crystal	space group	case	method	remark	result
InVO2	C2/m	-	r²SCAN	-	formation energy per atom -2.00 eV per atom
AlN3SiSr	No. 9	-	r2SCAN+rVV10	-	V/N 12.2 A^3/atom
As4Cs4Li3Ta	No. 121	-	r2SCAN+rVV10	-	V/N 29.1 A^3/atom
FIr2KP2	No. 139	-	r²SCAN	-	V/N 23.1 A^3/atom
Ra3SeSi3Sn	No. 62	-	r2SCAN+rVV10	-	calculated density 5.72 g/cc; E_compound − E_competing phases 68 meV atom⁻¹; atomization energy per atom 4.04 eV per atom
AgAs2LaMg	No. 156	-	r2SCAN+rVV10	-	calculated density 5.93 g/cc; E_compound − E_competing phases -15 meV atom⁻¹; atomization energy per atom 4.09 eV per atom
AuRhS2	No. 166	-	r2SCAN+rVV10	-	formation energy per atom -0.48 eV per atom
MoS8W3	No. 187	-	r2SCAN+D4	-	calculated density 6.87 g/cc; E_compound − E_competing phases 0 meV atom⁻¹
K8HfNb7O24	R3m	neutral O vacancy	r²SCAN	-	change in total supercell magnetisation on introducing a vacancy 0.00 Bohr magnetons
Ga2Li3N3	No. 156	-	r²SCAN	-	total magnetic moment per atom 0.00 μB/atom
As4Co2Fe3	No. 84	-	r2SCAN, with faces that a learned potential relaxed and DFT didn't	-	5 nm particle formation energy from slabs optimized with a machine learning potential rather than DFT 0.048 eV per atom
Ca3Cu12NiO16	No. 42	-	HSE	-	V/N 10.7 A^3/atom
Ba2O6Xe	No. 225	-	HSE	-	calculated bandgap 4.00 eV
GaPd2Ta(111)	No. 225	-	r²SCAN	-	work function φ 4.87 eV
zincblende CoO(110)	-	on: cation	r2SCAN+U	-	E_ad of H2O on a metal(loid) cation -1.19 eV; E_ad of NH3 on a metal(loid) cation -1.38 eV; E_ads(H2O) − E_ads(NH3) on a metal or metalloid ion 0.18 eV
Pt2Rh(110)	No. 71	-	r2SCAN+rVV10	-	work function φ 5.56 eV
O6RhTiV(110)	No. 102	-	r2SCAN+U	-	specific surface energy 1.01 J/m^2
Al3O6V	No. 2	-	r2SCAN+U	-	calculated bandgap 1.51 eV
AlBaLa5O2Te	No. 123	-	r2SCAN+rVV10	-	formation energy per atom -1.63 eV per atom
CoMn8NiPt6	No. 40	-	a learned potential, harmonic, on a structure that the potential relaxed and DFT didn't	-	lowest Γ-point optical phonon frequency from a machine-learned potential (negative if imaginary) 55 cm^-1; ω_max(Γ) (MLIP, no LO-TO splitting) 278 cm^-1; minimum phonon frequency over cell-doubling q-points with a machine-learned interatomic potential (negative values denote imaginary frequencies) 36 cm^-1; largest imaginary phonon frequency from a machine-learning potential (given as negative, 0 if none) 0 cm^-1; MLIP maximum phonon frequency 278 cm^-1; MLIP-predicted mean phonon wavenumber 166 cm^-1
As9Bi7O23	No. 1	-	r2SCAN+rVV10	-	calculated smallest direct band-gap energy E_g,dir 2.52 eV
B2Ba2CaN4(001)	No. 65	-	r2SCAN+rVV10	may be polar	specific surface energy 0.89 J/m^2
Cr4Gd4O20Si	No. 12	-	r²SCAN	-	formation energy per atom -2.69 eV per atom
Hf2Si2Ta(211)	No. 127	-	r²SCAN	-	specific surface energy 2.33 J/m^2